Calculated properties

When W₃TaN₄ [Pm, monoclinic] is calculated with DFT (PBEsol), the E_form is -0.4 eV atom⁻¹.
We ran DFT (PBEsol) on MgAu₂Ga [P4/mmm, tetragonal] and found that its E_form is -0.4 eV atom⁻¹.
When Mg2Sc2Cd3Zn [P-4m2] is calculated with HSE06 hybrid DFT, the E_form is -0.3 eV atom⁻¹.
When CdIn₂SnO₆ [R-3, rhombohedral] is calculated with DFT-LDA, the E_form is -1.7 eV atom⁻¹.
We ran r2SCAN meta-GGA on CuGa₃P₂S₂ [P-4m2, tetragonal] and found that its E_form is -0.6 eV atom⁻¹.
When Hf₄InC₂As [P-6m2, hexagonal] is calculated with DFT (PBEsol), the E_form is -0.9 eV atom⁻¹.
When PbGe₄C [P3m1, trigonal] is calculated with DFT-LDA, the E_form is 0.5 eV atom⁻¹.
We ran r2SCAN meta-GGA on Rb₂TiCl₄Br₂ [I4/mmm, tetragonal] and found that its E_form is -2.0 eV atom⁻¹.
We ran r2SCAN meta-GGA on NaCaLaCl₆ [P3, trigonal] and found that its E_form is -2.6 eV atom⁻¹.
When Ta₅Pt [Cmmm, orthorhombic] is calculated with WC, the E_form is -0.2 eV atom⁻¹.
We ran HSE06 hybrid DFT on Ba2LaRuO6 [R-3] (remark: not the ground state) and found that its E_form is -2.5 eV atom⁻¹.
When Ga₂IBr₃ [Cm, monoclinic] is calculated with r2SCAN+D3(BJ), the E_form is -1.0 eV atom⁻¹.
We ran DFT (PBEsol) on In5Al2As5Bi2 [R3m] and found that its E_form is -0.1 eV atom⁻¹.
We ran r2SCAN meta-GGA on Ba₂CuAgO₈ [P1, triclinic] and found that its E_form is -1.2 eV atom⁻¹.
We ran TM on Sc₃Pd₂Zn₃ [P-62m, hexagonal] (remark: doubtful: it includes the strain energy of another functional's geometry) and found that its E_form is -0.5 eV atom⁻¹.
We ran HSE06 hybrid DFT on WPt₂Ni [I-4m2, tetragonal] and found that its E_form is -0.2 eV atom⁻¹.
We ran DFT-LDA on Ru₃Mo₃Al₂ [R32, rhombohedral] and found that its E_form is -0.2 eV atom⁻¹.
We ran r2SCAN+SOC on rock-salt hafnium monocarbide and found that its E_form is -1.1 eV atom⁻¹. Experiment gives HfC (Fm-3m) a formation enthalpy of -52.3 kcal/mol (298 K).
When Ta4MoW5 [P4/mmm] is calculated with DFT (PBEsol), the E_form is -0.1 eV atom⁻¹.
When Pd₇Cd [Fm-3m, cubic] is calculated with HSE06 hybrid DFT, the E_form is -0.2 eV atom⁻¹.
When TaNb2VC4 [P3m1] is calculated with BEEF-vdW, the E_form is -0.1 eV atom⁻¹.
We ran BEEF-vdW on HfZr₃Pd₂ [P4mm, tetragonal] and found that its E_form is -0.5 eV atom⁻¹.
When Ga₄NAs₂Sb [I-4, tetragonal] is calculated with BEEF-vdW, the E_form is -0.1 eV atom⁻¹.
When Hf₂TeSe₄S₂ [C2, monoclinic] is calculated with r2SCAN meta-GGA (remark: doubtful: it includes the strain energy of another functional's geometry), the E_form is -1.1 eV atom⁻¹.